crystal  space group  system  functional  bulk modulus B0 [GPa]
cubic NbMoRuNi  F-43m  -  PET-OMat-S (machine-learned potential)  211
trigonal LaHBrI  P-3m1  -  r2SCAN+D3(BJ)  23
cubic Hf3Sn  Pm-3m  -  r²SCAN  118
monoclinic Mn3Cu2IrSi6  C2/m  -  HSE  219
monoclinic BaSrZnLaTe4  P2/m  -  r²SCAN  32
tetragonal CaIr2In2  I4/mmm  Fmmm symmetry prior to relaxation  MACE-MPA-0 (machine-learned potential)  87
monoclinic GaBr2I  C2/m  at the lattice parameters of ScBr2I  rev-vdW-DF2  12
tetragonal Y3Ru2In  P4/mmm  -  HSE  92
monoclinic IrGe  C2/m  -  GGA-PBEsol  204
orthorhombic Ca2MgO3  Immm  -  r²SCAN  127
rhombohedral ScTi2FeO6  R3  -  SevenNet-l3i5 (machine-learned potential)  170
trigonal Cd2Mg2SeTe3  P3m1  -  SevenNet-l3i5 (machine-learned potential)  35
tetragonal HfZnGa2  P4/mmm  -  MACE-MPA-0 (machine-learned potential)  129
trigonal Ag3In2  P-3m1  -  DFT-LDA  93
monoclinic K2SrCd2Te4  C2/m  -  PET-OMat-S (machine-learned potential)  16
monoclinic HfTi2PdNi3P4  Pm  at the lattice parameters of HfTi2PdNi3As4  MACE-MPA-0 (machine-learned potential)  88